Calculated properties

| formula | space group | functional | modulus of rigidity [GPa] | modulus of elasticity [GPa] |
|---|---|---|---|---|
| Er₂Ir₆B | Fm3̄m, No. 225 | GGA-PBEsol | 131 | 335 |
| Hf₃InC₂ MAX phase | - | r2SCAN meta-GGA | 119 | 286 |
| Ti₄Ta₉V₅Ge₆C₁₂ | P3m1, No. 156 | r2SCAN meta-GGA | 123 | 311 |
| Sc₆Tl₂O | Fm3̄m, No. 225 | r2SCAN meta-GGA | 45 | 114 |
| Zr₃ReOsSi₂ | I4₁md, No. 109 | r2SCAN meta-GGA | 70 | 188 |
| Zr₂Ta₂GaB₆ | P6̄m2, No. 187 | r2SCAN meta-GGA | 169 | 407 |
| Nb₉AuIn | I4mm, No. 107 | r2SCAN meta-GGA | 30 | 86 |
| Y₂InGe₂ | P4/mbm, No. 127 | r2SCAN meta-GGA | 36 | 92 |
| Pd3P | Pnma | r2SCAN meta-GGA | 36 | 101 |
| BiGaGe7O18 | P42nm | r2SCAN meta-GGA | 126 | 319 |
| Ta₃WC₃ | R3m, No. 160 | r2SCAN meta-GGA | 184 | 461 |
| HfTaNb₂P₃S | P3m1, No. 156 | r2SCAN meta-GGA | 118 | 292 |
| ordered Zr₀.₅Ti₀.₅Al₃ | P4/mmm, No. 123 | GGA-PBEsol | 90 | 212 |
| LaMg₂Si₂ | P4/mmm, No. 123 | r2SCAN meta-GGA | 54 | 128 |
| yttrium(II) oxide | R3̄m, No. 166 | r2SCAN meta-GGA | 52 | 136 |
| Y₂Zr₂Cu₂O | I4/mmm, No. 139 | r2SCAN meta-GGA | 50 | 130 |
| TaWGaC | P63mc | r2SCAN meta-GGA | 107 | 276 |
| Ta₃C₂ | R3̄m, No. 166 | r2SCAN meta-GGA | 169 | 425 |
| TaRu₄Al₃ | Im3̄m, No. 229 | r2SCAN meta-GGA | 123 | 315 |